DFT results

At the PBEsol level, Zn substituting for Al in Nb6PtAl [Pm-3] (1 in 4) shows a substitution energy of 0.67 eV.

At the r2SCAN+D3(BJ) level, Te substituting for I (site 2 of 3) in ZrI2Cl [Amm2] (1 in 16) shows a substitution energy of 0.60 eV.

At the PBEsol level, Au at the Cu position (AuCu) in Ti$_{4}$CuGaN$_{2}$ [P$\bar{6}$m2, hexagonal] (1-in-4 replacement) shows a substitution energy of -1.10 eV.

According to TM, Hg at the Al position (HgAl) in TiAl$_{2}$ [I4/mmm, tetragonal] (1-in-18 replacement) (remark: doubtful: it includes the strain energy of another functional's geometry) has a substitution energy of 0.60 eV.

According to rMS-RPBEl, Pb substituting for Mo (next to 2 V and 6 W) in VW5Mo6 [Immm] (1 in 12) (remark: doubtful: it includes the strain energy of another functional's geometry) has a substitution energy of 3.04 eV.

At the PBEsol level, Ni at the Au position (NiAu) in YPtAuIn [F$\bar{4}$3m, cubic] (1-in-8 replacement) shows a substitution energy of 0.66 eV.

According to HSE06, Sb at the Se position (SbSe) in wurtzite MgSe (1-in-24 replacement) (remark: doubtful: it includes the strain energy of another functional's geometry) has a substitution energy of 3.62 eV.

According to r2SCAN, Ga at the Cd position (GaCd) (3-fold site) in Cd$_{3}$Tl$_{2}$Sb$_{3}$ [P$\bar{1}$, triclinic] (1-in-12 replacement) has a substitution energy of 0.57 eV.

At the optB86b-vdW level, Cu at the Sn position (CuSn) in rock salt SnSe (1-in-16 replacement) (remark: doubtful: it includes the strain energy of another functional's geometry) shows a substitution energy of 1.33 eV.

According to HSE06, Co at the Cu position (CoCu) in Ba$_{2}$CuO$_{3}$ [Immm, orthorhombic] (1-in-5 replacement) (remark: doubtful: it includes the strain energy of another functional's geometry) has a substitution energy of -2.50 eV.

According to OFR2, Hg at the In position (HgIn) in Mg$_{3}$La$_{3}$AuIn$_{2}$ [P31m, trigonal] (1-in-12 replacement) (remark: doubtful: it includes the strain energy of another functional's geometry) has a substitution energy of 0.16 eV.

According to LDA, Si at the Ga position (SiGa) in BaMgGa [P4/nmm, tetragonal] (1-in-8 replacement) (remark: doubtful: it includes the strain energy of another functional's geometry) has a substitution energy of -0.27 eV.

According to HSE06+D3(BJ), V substituting for Nb (site 1 of 2) in NbWS4 [Cm] (1 in 6) (remark: doubtful: the cells may be in different spin or electronic states, so their differences needn't come from the stated change) has a substitution energy of -0.10 eV.

According to HSE06, vanadium at the La position in La$_{2}$Cu$_{2}$O$_{5}$ [Pbam, orthorhombic] (1-in-8 replacement) (remark: doubtful: it includes the strain energy of another functional's geometry) has a substitution energy of 2.66 eV.

At the rVV10 level, In at the Ga position (InGa) (site 2 of 2) in gamma-GaSe (1-in-14 replacement) shows a substitution energy of 0.25 eV.

According to r2SCAN, W at the Na position (WNa) (site 1 of 2) in C14 Laves phase Na$_{2}$Ba [P6$_{3}$/mmc, hexagonal] (1-in-24 replacement) has a substitution energy of 6.03 eV.

According to HSE06, Hf substituting for Mo (site 1 of 2) in MoN [P63/mmc] (1 in 36) (remark: doubtful) has a substitution energy of -2.24 eV.

According to LDA, vanadium at the Ti position in Sr$_{3}$Ti$_{2}$RuO$_{9}$ [Cmmm, orthorhombic] (1-in-4 replacement) (remark: doubtful: it includes the strain energy of another functional's geometry) has a substitution energy of 1.75 eV.

At the r2SCAN level, Ti at the Sn position (TiSn) in CaBi$_{2}$SnO$_{6}$ [R3, rhombohedral] (1-in-4 replacement) shows a substitution energy of -4.48 eV.

At the LDA level, Si at the Ge position (SiGe) in stannite Cu$_{2}$CdGeS$_{4}$ (1-in-4 replacement) (remark: doubtful: it includes the strain energy of another functional's geometry) shows a substitution energy of -0.96 eV.

At the AM05 level, Ni at the Pt position (NiPt) (11-fold site) in Pt$_{2}$Si [P31m, trigonal] (1-in-18 replacement) (remark: doubtful: it includes the strain energy of another functional's geometry) shows a substitution energy of 0.21 eV.

According to PBEsol, O at the N position (ON) (site 3 of 4) in ordered Sc$_{0.875}$Al$_{0.125}$N [P2/m, monoclinic] (1-in-16 replacement) has a substitution energy of -3.20 eV.

According to PBEsol, Ru at the Rh position (RuRh) in Ti$_{3}$IrRhIn$_{3}$ [P3, trigonal] (1-in-6 replacement) has a substitution energy of 0.50 eV.

At the LDA level, Hf at the Cu position (HfCu) in CuBC$_{4}$N$_{4}$ [P$\bar{4}$3m, cubic] (1-in-4 replacement) (remark: doubtful: it includes the strain energy of another functional's geometry) shows a substitution energy of -0.12 eV.